r2SCAN meta-GGA run on Ni5CuAl2 (I4/mmm) finished: mean Bader basin volume (Ni) = 13.2 Å³, mean Bader basin volume (Cu) = 12.3 Å³, mean Bader basin volume (Al) = 5.2 Å³